First-principles data

| Compound | Space group | Case | Functional | Remark | Result | observed |
|---|---|---|---|---|---|---|
| Ag7Pt2 | I4/mmm | - | EAM (force field) | - | V/N 16.2 A^3/atom | - |
| ordered Ge0.3Si0.7 | Cm | - | LAK | doubtful: it includes the strain energy of another functional's geometry | heat of formation 0.03 eV atom⁻¹ | - |
| Pb3Si3N8 | P-6 | (0001) biaxial strain, ε = -1.6% | MS1 | - | V/N 13.5 A^3/atom | - |
| Hf5In2N3 | R-3m | - | N12 | - | V/N 15.2 A^3/atom | - |
| CoAg2Cu2Al5 | Cm | - | HSE03 | - | computed band gap 0.00 eV | - |
| magnesium boronitride (Mg3BN3) | P4/mmm | - | HSE | - | computed band gap 1.33 eV | - |
| GeSb3 | R-3m | - | r²SCAN | - | average DOS within approximately ±0.2 eV of the Fermi level 0.374 states/eV per atom | - |
| 4H-carborundum | - | +3% [1-100]/[11-20] shear strain | GW (G0W0@r2SCAN) | - | computed band gap 3.06 eV | unstrained SiC (4H, P63mc): band gap = 3.26 eV (below 5 K) |